Simulation summary

| Formula | Space group | System | Method | Remark | Result |
|---|---|---|---|---|---|
| MoReS4 | P-6m2, hexagonal | - | r2SCAN meta-GGA | doubtful: it includes the strain energy of another functional's geometry | formation energy per atom -0.66 eV/atom |
| SnGe2Te3 | P-3m1, trigonal | -1% isotropic strain within the (0001) plane | GGA-PBEsol | - | strain energy per atom 1.683 meV per atom; average in-plane stress (σ_xx + σ_yy)/2 (tensile > 0) -0.938 GPa |
| TiVO4 | P2_1/c, monoclinic | -1.5% isotropic strain within the (001) plane | TPSS | - | net spin moment 0.17 μB/atom |
| TaMoSeTe3 | - | two-dimensional crystal | rev-vdW-DF2 | - | DOS within ~0.2 eV of E_F 0.776 states/eV per atom |